DFT results

When the (110) surface plane of B2 SmTl (SmTl termination above SmTl) is calculated with r²SCAN, the workfunction is 3.48 eV. We ran r²SCAN on the (101) surface plane of ScCu₂ in I4/mmm (half a plane of Cu termination above Cu) and found that its workfunction is 4.17 eV. When the (100) surface of AgCuPSe4 in I-4 (ending in Se over Se and AgCuP) is calculated with r2SCAN+rVV10, the workfunction is 5.28 eV. When the (010) surface plane of Y₃Ru in Pnma (Y termination above YRu) is calculated with r²SCAN, the workfunction is 2.72 eV. We ran r²SCAN on the (103) surface plane of V₆O₁₁ in P-1 (half a plane of O termination above half a plane of O, 2 O and 2 O) and found that its workfunction is 5.02 eV. When the (100) surface plane of Sc₂ZrCu in P4/mmm (ZrCu termination above 2 Sc) is calculated with r²SCAN, the workfunction is 3.56 eV. When the (001) surface plane of UFe₂Si₂ in I4/mmm (half a plane of U termination above Si) is calculated with r²SCAN, the workfunction is 3.20 eV. We ran r²SCAN on the (10-11) surface plane of BaCu₂Ga in R-3m (Ga termination above Cu) and found that its workfunction is 3.76 eV. When the (10-10) surface plane of Ba₄Al₃Ge₅ in P-6m2 (half a plane of Ba termination above Al₂Ge (out of Al₂Ge₂), 3 Ge (out of AlGe₃) and 4 Ba) is calculated with r²SCAN, the workfunction is 2.25 eV. When the (001) surface plane of Mn₅Co₆Ga in Cmmm (3 Co termination above 3 Mn) is calculated with r²SCAN, the workfunction is 4.00 eV. We ran r²SCAN on the (100) surface of Sc6Rh7Al16 in Fm-3m (ending in 4 Al over Sc) and found that its workfunction is 4.19 eV. When the (01-12) surface of Cr2AlC in R3m (ending in Cr over C, Cr and Al) is calculated with r²SCAN, the workfunction is 4.08 eV. When the (001) surface of Rh2VSn in I4/mmm (ending in 2 Rh over VSn) is calculated with r²SCAN, the workfunction is 4.52 eV. We ran r²SCAN on the (01-12) surface plane of CuGeAsSe in R3m (CuGe termination above AsSe) and found that its workfunction is 5.05 eV. When the (0001) surface plane of MgRhF₆ in R-3 (3 F termination above Rh) is calculated with r²SCAN, the workfunction is 8.90 eV. We ran r²SCAN on the (001) surface plane of PrIrIn₅ in P4/mmm (PrIn termination above 2 In) and found that its workfunction is 3.40 eV. We ran r²SCAN on the (100) surface plane of LaPtGa in Pnma (La termination above Ga) and found that its workfunction is 2.41 eV. We ran r²SCAN on the (001) surface plane of TaWB in Cmcm (half a plane of TaWB termination above TaWB) and found that its workfunction is 3.99 eV. We ran r2SCAN+rVV10 on the (201) surface of BiTe2 in C2/m (ending in Te over Te and 2 Te) and found that its workfunction is 5.48 eV. When the (101) surface plane of YbPdAl in Pnma (YbPd termination above Yb) is calculated with r²SCAN, the workfunction is 2.97 eV. When the (10-10) surface of PrCuCd in P-62m (ending in Pr over Cu) is calculated with r²SCAN, the workfunction is 2.94 eV. We ran r²SCAN on the (110) surface of NdCoC2 in Cc (ending in Nd over C) and found that its workfunction is 2.27 eV. When the (001) surface plane of ScNiRu in Imma (Sc termination above 2 Ru) is calculated with r²SCAN, the workfunction is 3.54 eV. When the (100) surface plane of Ba₃BiO in Pm-3m (BaBi termination above Ba₂O) is calculated with r2SCAN+rVV10, the workfunction is 2.02 eV.